* one adsorbed Co atom on an Nb(100) substrate: r²SCAN+rVV10 energy change on exchange with a surface atom 0.741 eV
* one adsorbed Ge atom on an Fe(100) substrate: RPBE energy change on exchange with a surface atom 0.527 eV
* single cobalt adatom on Al(111) whose surface layer is a quarter Ru: r²SCAN+rVV10 (remark: a lower site may have been missed; the adatom is metastable, as it's lower once it enters or rearranges the surface; functionals disagree on its spin; the added element's arrangement is assumed) energy change on exchange with a surface atom -1.888 eV